cubic YMgPtAu (space group F4̄3m) | r2SCAN | interband part of Im ε(ω) at a photon energy of 3 eV 5.4 | interband part of Im ε(ω) at a photon energy of 5 eV 4.9